CaB<sub>12</sub>Sn (Fm-3m), Sn<sub>i</sub>[0] center, 56-atom cell
functional: r²SCAN
calculated occupied-unoccupied gap: 0.000 eV

CuSc<sub>6</sub>Te<sub>2</sub> (P-62m), S<sub>Te</sub> center, 1 in 6
functional: r2SCAN+SOC
density of states N(E) averaged over approximately E<sub>F</sub> ± 0.4 eV: 1.006 states/eV per atom

CuAuCo<sub>2</sub>N (P4/mmm)
functional: TASK
net magnetization: 0.65 μ_B/atom

Sn<sub>2</sub>Pt<sub>3</sub> (Cmcm), Cd<sub>Sn</sub> center (7-fold site), 1 in 12
functional: r²SCAN
ΔE<sub>sub</sub>: 0.97 eV

Be2BO3F (R-3c), Si substituting for B, 1 in 6
functional: HISS
calculated largest gap near E<sub>F</sub>: 3.986 eV
calculated occupied-unoccupied gap: 3.986 eV
total magnetization of the cell: 1 μ_B
maximum local spin moment: 0.135 μ_B

CdVI<sub>4</sub> (C2/m)
functional: MACE-MPA-0+D3(BJ) (machine-learned potential)
volume per atom: 33.9 Å^3/atom

NiMnSrAs<sub>2</sub> (I-4m2)
functional: r²SCAN
remark: doubtful: it includes the strain energy of another functional's geometry
ΔE<sub>f</sub>: -0.77 eV per atom

BaBr<sub>2</sub>F<sub>8</sub> (barium tetrafluoridobromate(III)) (I-4), Vac<sub>F</sub>[0] center (site 1 of 4), 44-atom cell
functional: r²SCAN
total magnetization of the cell: 1 μ_B
maximum local spin moment: 0.326 μ_B

Ti<sub>3</sub>Si (Cmcm), As<sub>Si</sub> center, 1 in 8
functional: WC
density of states N(E) averaged over approximately E<sub>F</sub> ± 0.4 eV: 1.080 states/eV per atom

D023 zirconium trialuminide (I4/mmm)
functional: r²SCAN
density of states N(E) averaged over approximately E<sub>F</sub> ± 0.2 eV: 0.251 states/eV per atom

Pt2Te3 (C2/m)
functional: r2SCAN+rVV10
density of states N(E) averaged over approximately E<sub>F</sub> ± 0.4 eV: 0.309 states/eV per atom

Sn<sub>4</sub>Ir, slab model of the (100) surface, about 13 Å thick
functional: r²SCAN
WF: 4.31 eV

AuCu3Al2 (I41/amd), (001) surface, 5.7 Å film
functional: HSE12s
remark: doubtful: it includes the strain energy of another functional's geometry
surface energy per unit area: 1.52 J m-2

(001) ZrSc<sub>2</sub>N<sub>3</sub> surface (Immm), 14.3 Å film
functional: HSE12s
density of states N(E) averaged over approximately E<sub>F</sub> ± 0.2 eV: 0.280 states/eV per atom

CaRb<sub>2</sub>Br<sub>4</sub> (C2/m)
functional: LDA
volume per atom: 32.2 Å^3/atom

TcCs<sub>2</sub>F<sub>6</sub> (P-3m1)
functional: AM05
density of states N(E) averaged over approximately E<sub>F</sub> ± 0.4 eV: 0.933 states/eV per atom

CaCu4In8 (C2/m), neutral Cu-on-In antisite (10-fold site), 26-atom cell, from the pure elements
functional: r²SCAN
E<sub>f</sub>: -0.38 eV

(111) InTi<sub>3</sub> surface (Pm-3m), 7.1 Å film
functional: vdW-DF3-opt2
density of states N(E) averaged over approximately E<sub>F</sub> ± 0.2 eV: 2.124 states/eV per atom

Ni<sub>3</sub>CrTe<sub>4</sub> (P-43m), B<sub>i</sub>[0] center, 32-atom cell
functional: PBEsol
maximum host-atom displacement: 0.330 Å

LaPtAlSi2 (I4mm), neutral La interstitial, 45-atom cell, from the pure elements
functional: HSE06
remark: doubtful: it includes the strain energy of another functional's geometry
E<sub>f</sub>: 4.45 eV

Ti<sub>13</sub>La<sub>2</sub>Se<sub>12</sub> (C2/m), far pair
functional: optPBE-vdW
density of states N(E) averaged over approximately E<sub>F</sub> ± 0.4 eV: 0.773 states/eV per atom

MnNb<sub>2</sub>Si<sub>2</sub> (P4/mbm), Al<sub>Si</sub> center, 1 in 12
functional: PBEsol+DMFT
remark: not the ground state
largest persistent d-electron local moment in the paramagnet: 2.783 μ_B
largest instantaneous d-shell magnetic moment: 3.130 μ_B

Fe<sub>2</sub>Ti<sub>3</sub>Zr<sub>6</sub>Hf<sub>3</sub>Se<sub>4</sub> (P31m)
functional: PET-OMat-S (machine-learned potential)
elastic stiffness constant C<sub>44</sub>: 65.49 GPa
maximum phonon frequency at Γ (simulation cell): 266.2 cm⁻¹
mixing enthalpy with respect to P31m Hf<sub>3</sub>Zr<sub>3</sub>FeSe<sub>2</sub> and P31m Zr<sub>3</sub>Ti<sub>3</sub>FeSe<sub>2</sub>: 21.53 meV atom⁻¹
VRH Poisson's ratio: 0.288
longitudinal sound velocity v<sub>l</sub> (polycrystalline): 4.851 km/s
polycrystalline transverse sound velocity: 2.647 km/s

ZrO<sub>2</sub> (zirconium oxide) (P4<sub>2</sub>/nmc), Ru<sub>Zr</sub> center, 1 in 16
functional: PET-OMat-S (machine-learned potential)
ΔE<sub>sub</sub>: 8.66 eV

PdNiSn2 (P-3m1), (11-20) surface, 8.0 Å film
functional: HSE12s
remark: doubtful: it includes the strain energy of another functional's geometry
surface energy per unit area: 1.20 J m-2

Ga<sub>4</sub>NPAs<sub>2</sub> (Amm2), Sb<sub>As</sub> center, 1 in 8
functional: HSE06
calculated occupied-unoccupied gap: 0.063 eV

Zn<sub>5</sub>Cd<sub>3</sub>S<sub>5</sub>Se<sub>3</sub> (Cm), P<sub>Se</sub> center (next to 2 Cd and 2 Zn), 1 in 6
functional: HSE06
calculated largest gap near E<sub>F</sub>: 1.721 eV
calculated occupied-unoccupied gap: 0.000 eV

Pb2SrCaTe4 (P2/m)
functional: PBEsol
calculated E<sub>g</sub>: 1.40 eV

WYN<sub>3</sub> (C2/m)
functional: MS-PBEl
remark: doubtful
orientationally averaged effective hole mass (harmonic average): 1.360 mₑ

Pb<sub>2</sub>SnCd<sub>3</sub>As<sub>3</sub>Sb<sub>3</sub> (Cm)
functional: PET-OMat-S (machine-learned potential)
G<sub>H</sub>: 12.07 GPa
Young's modulus E in the Hill approximation: 32.42 GPa
maximum phonon frequency at Γ (simulation cell): 203.5 cm⁻¹
mixing enthalpy with respect to R3m CdSnAsSb and R3m CdPbAsSb: -1.516 meV atom⁻¹
VRH Poisson's ratio: 0.343
longitudinal sound velocity v<sub>l</sub> (polycrystalline): 2.904 km/s

(010) PdZrGe surface (Pnma), 7.9 Å film
functional: HLE17
WF: 4.67 eV

(110) AlAuTi surface (I4mm), 8.3 Å film
functional: HSE06
density of states N(E) averaged over approximately E<sub>F</sub> ± 0.2 eV: 0.588 states/eV per atom